Computed values

amorphous La2Si2O7, reaction La-O + H2 → La-H + H-O of one molecule with one La-O bond, at one 2.64 Å bond picked as typical, with the attacked La bonded to 8 O, and the leaving O to 1 Si and 3 La at angles of 94°, 98° and 113° to the bond; r2SCAN+rVV10 (remark: this method missed its lab check on reaction energies; a learned potential made the glass; other bonds change too; the search is unsure in glasses with a metal; the attacked bond doesn't fully break); energy change on reaction, starting from the free gas and the gas-free glass (negative when favoured): 1.42 eV
N2O* → N2* + O* on Ru(0001) precovered with 2.9 tmm nm⁻², 1.02 nm² cell, tmm: trimethylenemethane; RPBE//rev-vdW-DF2 (remark: not checked against measurements); Δ_rE for separately adsorbed species: -2.64 eV
Ge(111):H (1 H per top Ge), etch step (*Ge)GeF3 + HF(g) + H2O(g) → *GeH + GeF4(g) + H2O(g) (HF breaking the last Ge-Ge back bond, with H2O as the proton's relay; once the site has reacted with 2 HF), simulation box with 1.25 nm² in-plane area; r2SCAN+rVV10 (remark: not checked against measurements; may include the relief of strain in an etched pit; other bonds change too); E(adsorbed products) − E(separated reactants): 0.30 eV
H elimination from cyclo[C(CH3)(SiH2)CHCHCHCH]* to cyclo[C(CH3)(SiH)CHCHCHCH]* + H* on HfSi(210) with Si termination (axes b < c < a); rev-vdW-DF2 (remark: not checked against measurements); Δ_rE for separately adsorbed species: 0.05 eV
hydrogen loss from adsorbed SiH2Cl (SiH2Cl* → SiHCl* + H*) on the Si/Ti-terminated C54-TiSi2(131) slab with bulk axes a < b < c; r2SCAN+rVV10//rev-vdW-DF2 (remark: not checked against measurements); Δ_rE for separately adsorbed species: -0.26 eV
CH3C(CH2)NCCH3* dissociating to CH3CNC(CH2)CH2* + H* on Al/Cu-terminated θ-CuAl2(101); r2SCAN+rVV10//rev-vdW-DF2 (remark: not checked against measurements); Δ_rE for separately adsorbed species: 0.05 eV
Si(100)(2×1)-Cl, one Cl atop each dimer atom, etch step Cl(g) → Cl (on its neighbour Si), with the surface's Si-Si parted (the first reaction of Cl• near the C-Si back bond of (*Si)2CCl2; once the site has reacted with 1 Cl2; C in place of the reacting Si atom), periodic surface cell, 1.18 nm² in area; rev-vdW-DF2//r2SCAN+rVV10 (remark: not checked against measurements; includes the strain of a crowded layer; the path was followed in a higher electronic state; without the halogen atom's spin-orbit coupling); energy of the product relative to the separated reactants: -1.59 eV
HfNBr3* → HfBr3* + N* on the Hf/N-terminated HfN(100) surface; RPBE//rev-vdW-DF2 (remark: this method puts whole depositions too far uphill); Δ_rE for separately adsorbed species: 2.80 eV
dissociation of adsorbed CoH(PF3)3 into adsorbed Co(PF3)3 and H on the Co/Si-terminated CoSi2(110) surface; RPBE//rev-vdW-DF2 (remark: this method puts whole depositions too far uphill); Δ_rE for separately adsorbed species: -0.25 eV
N2O* dissociation to N2* + O* at the (111) surface of platinum; RPBE//rev-vdW-DF2 (remark: not checked against measurements); Δ_rE for separately adsorbed species: -1.34 eV
otherwise H-covered Si(110), reaction SnH3* + H* → SnH2* + H2(g) (elimination from an adsorbed fragment; the group's H leaves with the other site's H) at two bonded surface atoms (Ge-SnH3 and Ge-H), 1.25 nm² cell; HSE06-D3(BJ)//r2SCAN+rVV10 with a CCSD(T) cluster correction (remark: not checked against measurements; the path's product lies well above the lowest); reaction energy ΔE with the products at infinite separation: 1.60 eV; reaction energy excluding product desorption: 1.50 eV; ΔE for desorption of the volatile product: 0.09 eV
conversion of the ring species cyclo[CH2CH2CH2CH2CH2]* to cyclo[CH2CH2CH2CH2CH]* with release of H* onto Si/Ti-terminated Ti5Si3(0001); r2SCAN+rVV10//rev-vdW-DF2 (remark: not checked against measurements; run without spin, with rev-vdW-DF2's change with spin added; the program warned about an electronic state); Δ_rE for separately adsorbed species: -2.08 eV
fragmentation of surface-bound Mo(CO)5 into surface-bound Mo(CO)4 and CO on the (001) face of beta-Mo2N terminated by molybdenum and nitrogen; r2SCAN+rVV10//rev-vdW-DF2 (remark: this method puts whole depositions too far uphill; a bond is so stretched that an adsorbate may be little more than its pieces; a ligand is bound by another atom than usual); Δ_rE for separately adsorbed species: -0.13 eV
the reaction Al(CH3)ClF* → Al(CH3)Cl* + F* on Al/Ru-terminated RuAl(110); optB88-vdW//rev-vdW-DF2 (remark: this method puts whole depositions too far uphill); Δ_rE for separately adsorbed species: 0.63 eV
cyclo[CCHCHCHCH]* → cyclo[CCCHCHCH]* + H* on Ir(100); RPBE//rev-vdW-DF2 (remark: not checked against measurements); Δ_rE for separately adsorbed species: -0.08 eV
the reaction C2H5* → C2H4* + H* on Rh(100); rev-vdW-DF2 (remark: not checked against measurements); Δ_rE for separately adsorbed species: -0.43 eV